Calculated properties

Crystal; Symmetry; Method; Formation energy per atom [eV/atom]
Ge2As2Te5; P-3m1; vdW-DF-cx; -0.05
Ta4Sr5O15; P-3c1, no. 165; r2SCAN; -3.31